Crystal, Space group, Case, Functional, Result
Nb3AlN4, P-6m2, -, RPBE, D(E) averaged from about 0.2 eV below to about 0.2 eV above E_F 0.044 states/eV per atom
B2 NiAl, Pm-3m, -, PBEsol, D(E) averaged from about 0.2 eV below to about 0.2 eV above E_F 0.411 states/eV per atom; avg. Fermi velocity v_F 7.403 10⁵ m/s
B2NSb, P-3m1, -, LDA, D(E) averaged from about 0.2 eV below to about 0.2 eV above E_F 0.244 states/eV per atom
ScTiCu2, P4/mmm, -2.4% biaxial strain in the (001) plane, LDA, D(E) averaged from about 0.2 eV below to about 0.2 eV above E_F 1.229 states/eV per atom; avg. Fermi velocity v_F 2.287 10⁵ m/s; spin polarisation in the vicinity of the Fermi level 8.19 %; max. atomic spin moment m_s 0.313 μ_B